DFT results

Task: estimate the transition-state theory on rev-vdW-DF2//r2SCAN+rVV10 result for the reaction CoCp(CO)2 → C7H4CoO2* + H* (by C-H scission; CoCp(CO)2 = dicarbonyl(cyclopentadienyl)cobalt) at a full inhibitor layer of acetic acid (bound by AcOH → C2H3O2* + ½ H2; 7.6 per nm²) on Ru(0001) (clean surface) (1.57 nm² surface unit cell, gas-phase pressure of 10 Pa) (remark: not checked against measurements; a structure isn't fully relaxed; a surface atom is drawn up, over an unknown barrier; from a constrained structure, not a true saddle; the inhibitors move aside, over an unknown barrier; with estimated vibrations).
Answer: log10 of the rate constant of the reaction from the adsorbed state in s⁻¹ (250 °C) -49.5

Q: What does transition-state theory on rev-vdW-DF2//r2SCAN+rVV10 give for MoF6 adsorbed on a full inhibitor layer of butanal (bound by butanal → C4H7O* + ½ H2; 4.0 per nm²), less one molecule per cell, on W(110) (clean surface) (supercell area of 1.48 nm²) (remark: not checked against measurements; with estimated vibrations)?
A: The Arrhenius activation energy of molecular desorption (400 °C) is 2.44 eV, the log10 of the rate constant of molecular desorption in s⁻¹ (250 °C) is -7.0, the log10 of the rate constant of molecular desorption in s⁻¹ (400 °C) is -1.7 and the log10 of the rate constant of molecular desorption in s⁻¹ (550 °C) is 1.6.

Task: estimate the transition-state theory on r2SCAN+rVV10 result for MoCl5 adsorbed on a full inhibitor layer of bis(dimethylamino)dimethylsilane (bound by SiMe2(NMe2)2 → SiC4H12N* + C2H6N*; 1.3 per nm²), less one molecule per cell, on bare TaN(100), cubic phase, distorted (supercell area of 1.54 nm²) (remark: not checked against measurements; its electronic state is in doubt; the ideal slab's distortion is peculiar to this cell; with estimated vibrations).
Answer: Arrhenius activation energy of molecular desorption (400 °C) 8.26 eV, log10 of the prefactor of molecular desorption in s⁻¹ (400 °C) 19.6, log10 of the rate constant of molecular desorption in s⁻¹ (250 °C) -60.0, log10 of the rate constant of molecular desorption in s⁻¹ (400 °C) -42.2 and log10 of the rate constant of molecular desorption in s⁻¹ (550 °C) -31.0

Task: estimate the rev-vdW-DF2//r2SCAN+rVV10 result for the reaction [C4H9S]* + HfCl4 → Cl* + [C4H9S]HfCl3 at a full inhibitor layer of butanethiol (bound by BuSH → C4H9S* + ½ H2; 5.6 per nm²) on Cu(110) (clean surface) (supercell area of 1.08 nm²) (remark: not checked against measurements; from a constrained structure, not a true saddle; the top may be a constrained point on the way into the layer).
Answer: transition-state energy (relative to the separated reactants) 1.57 eV